DFT results

With HSE, we obtain for the (100) surface of Sr4SbTe2Cl (space group No. 139) (9.8 Å film) an electron affinity of 2.1 eV.

With HSE, we obtain for Zr2N2O (space group No. 139) a formation energy of -2.3 eV/atom.

With mBEEF, we obtain for Ca3Mg2In2 (space group No. 71) a density of states within about 0.2 eV of the Fermi level of 0.450 states/eV per atom.

With SCAN+rVV10, we obtain for a thin (110)-oriented layer of TaNbVW (about 11 Å thick, with Hf for the outermost Nb) a density of states within about 0.2 eV of the Fermi level of 1.259 states/eV per atom.

With GGA-PBEsol, we obtain for W substituting for vanadium in V4Al5 (space group No. 139) (1 in 12) a substitution energy of 0.4 eV.

Calculations on a neutral Sn vacancy (site 3 of 3) in SiSn (space group C2) (30-atom cell, Sn-rich) with r2SCAN+SOC (remark: doubtful: it includes the strain energy of another functional's geometry) yield a formation energy of 2.3 eV.

With optB88-vdW, we obtain for the (100) surface of BaAu (space group No. 62) (4.1 Å film) a work function of 2.2 eV.

With HSE, we obtain for Sc3S2 (space group No. 166) (remark: doubtful: it includes the strain energy of another functional's geometry) a formation energy of -1.7 eV/atom.

Calculations on ZnCd7SeTe7 (space group No. 25) with LDA (remark: doubtful: it includes the strain energy of another functional's geometry) yield an energy of mixing from Zn8SeTe7 and Cd8SeTe7 in the Pmm2 structure of 7.974 meV/atom.

Calculations on Mg2AgInS4 (space group Cm) with PET-MAD-S 1.6 (machine-learned potential) yield a formation energy of -1.1 eV/atom.

With MGGAC, we obtain for Ru2PtNiAl4 (space group No. 99) a density of states within about 0.2 eV of the Fermi level of 0.331 states/eV per atom.

Calculations on the (110) surface of α-Rb2Te (space group No. 62) (9.4 Å film) with WC yield an ionization potential of 2.7 eV. In experiments on Rb2Te (phase not stated), the ionisation energy is 3.7 eV (photoemission threshold).

With r2SCAN+SOC, we obtain for a neutral missing La atom (6-fold site) in La5GaAl2 (space group No. 140) (32-atom cell, from the pure elements) (remark: doubtful: it includes the strain energy of another functional's geometry) a formation energy of 1.5 eV.

With r2SCAN-L, we obtain for vanadium substituting for Ti in CaPd3Ti4O12 (space group No. 204) (1 in 8) a net spin moment of the cell of 0.999 μB and a largest spin moment on one atom of 0.883 μB.

Calculations on vanadium substituting for Ta (site 2 of 2) in calciotantite (CaTa4O11) (1 in 8) with GGA-PBEsol yield a substitution energy of 2.5 eV.

Calculations on Y substituting for Zr in ZrTiTe4 (space group No. 10) (1 in 4) with rVV10 yield a density of states within about 0.4 eV of the Fermi level of 0.411 states/eV per atom.

With GGA-PBEsol, we obtain for Fe3Ni7 (space group No. 12) a bulk modulus of 220 GPa.

With MACE-MPA-0 (machine-learned potential), we obtain for V5Cr4 (space group No. 139) a volume of 13 Å³/atom.

With HSE, we obtain for the (100) surface of CaMg5Ga2 (space group No. 71) (10.1 Å film) (remark: doubtful) a density of states within about 0.2 eV of the Fermi level of 0.322 states/eV per atom.

With rev-vdW-DF2, we obtain for the (11-20) surface of Ba3Sr (space group No. 187) (4.3 Å film) a work function of 2.5 eV.

Calculations on C substituting for N (next to 1 Si) in HfGe4SiN8 (space group R3m) (1 in 32) with r²SCAN yield a lattice constant a of 5.903 Å, a lattice constant c of 14.36 Å, a mean distance from the doped site to its nearest neighbour of 1.879 Å and a change in volume per atom of 0.350 %.

With HISS, we obtain for Ru substituting for Fe (13-fold site) in epsilon-Fe5Al8 (1 in 10) a density of states within about 0.4 eV of the Fermi level of 0.249 states/eV per atom, a spin polarisation near the Fermi level of 6.08 %, a net spin moment of the cell of 21.78 μB and a largest spin moment on one atom of 2.869 μB.

With HSE, we obtain for Pt substituting for Ir in Y2IrSi (space group C2) (1 in 7) a density of states within about 0.4 eV of the Fermi level of 0.515 states/eV per atom.

With LDA, we obtain for W substituting for Ta in TaCo2Al (space group No. 225) (1 in 8) a density of states within about 0.4 eV of the Fermi level of 0.798 states/eV per atom, a spin polarisation near the Fermi level of -10.76 %, a net spin moment of the cell of 12.55 μB and a largest spin moment on one atom of 0.798 μB.

Calculations on In substituting for Ag in Ag2Cu3Al8 (space group No. 65) (1 in 4) with SCAN+rVV10 yield a density of states within about 0.4 eV of the Fermi level of 0.276 states/eV per atom.

Calculations on Mg4NiB15 (space group No. 8) (close pair) with LDA (remark: doubtful: it includes the strain energy of another functional's geometry) yield an interaction energy of the pair (negative for attraction) of -0.787 eV.

With SevenNet-0 (machine-learned potential), we obtain for the (001) surface of Co3PdNi (space group No. 63) (4.0 Å film) a surface energy of 1.6 J/m2.

With GGA-PBEsol, we obtain for the (10-10) surface of Zr2Si (space group P-62m) (19.0 Å film) a work function of 3.7 eV.

With GGA-PBEsol, we obtain for a thin (11-20)-oriented layer of IrB (about 14 Å thick) a theoretical band gap of 0.0 eV.

Calculations on Ge substituting for Al (next to 6 Al, 4 Ni and 4 Ru) in RuRhNiAl3 (space group No. 99) (1 in 12) with r²SCAN yield a lattice constant a of 2.983 Å, a lattice constant c of 8.623 Å, a mean distance from the doped site to its 14 nearest neighbours of 2.699 Å and a change in volume per atom of 0.048 %.

With HSE06+D3, we obtain for a sheet of Hf3TiS2Se6 (space group C2/m) (2 layers) a theoretical smallest direct gap of 0.946 eV.

Calculations on a neutral missing Ni atom (next to 6 Co, 3 In and 2 Sb) in Co2Ni2InSb (space group No. 187) (36-atom cell) with GGA-PBEsol (remark: not the ground state) yield a density of states within about 0.4 eV of the Fermi level of 1.028 states/eV per atom, a spin polarisation near the Fermi level of -45.49 %, a net spin moment of the cell of 12.38 μB and a largest spin moment on one atom of 1.073 μB.